Computed values

| compound | case | method | remark | nuclear quadrupole coupling constant C_Q of ⁶⁷Zn [MHz] |
|---|---|---|---|---|
| low-density amorphous InGaZnO4 (5.53 g/cm³) | Zn atom (bonded to 4 O; to 5 O without the defect; 2.64 Å from the defect) at an O vacancy (charge 0; the missing O was bonded to 1 In, 1 Ga and 2 Zn; nearest metals Ga at 1.6 Å, Zn at 1.8 Å, In at 2.2 Å, Zn at 2.6 Å and Ga at 3.5 Å) | HSE06 on r²SCAN geometries | such values missed their lab check; a learned potential made the glass | -14.4 |